Task: estimate the PBEsol result for ordered Sn0.4Si0.4Ge0.2 (R3m, no. 160).
Answer: volume 26 Å³/atom

Q: What does LDA give for CsRbCa2As2 (P4mm, no. 99)?
A: The volume is 33 Å³/atom.

Q: What does r²SCAN give for V2In2N (R-3m, no. 166)?
A: The volume is 16 Å³/atom.

Q: What does HSEsol give for Au2SbSe (Cm, no. 8)?
A: The volume is 21 Å³/atom.